Simulation summary

1. a-SiCN:H with 39 at.% H (modeled as Si<sub>36</sub>N<sub>22</sub>C<sub>28</sub>H<sub>54</sub>), reaction Si-N + CH3OH → Si-OCH3 + H-N of one molecule with one Si-N bond, attack at Si bearing 1 N and 3 C, one 1.77 Å bond chosen as representative, leaving N attached to 3 Si with its other bonds 113° and 119° from it: r²SCAN+rVV10 (remark: the glass is a bond-switching model) zero-point shift in the energy of the molecular precursor state at the bond (free gas and empty glass as reference) 0.05 eV, zero-point vibrational energy (ZPVE) correction to the saddle-point energy relative to the free molecule and the gas-free glass -0.08 eV, ΔZPE of reaction (vs. free molecule + bare glass) 0.06 eV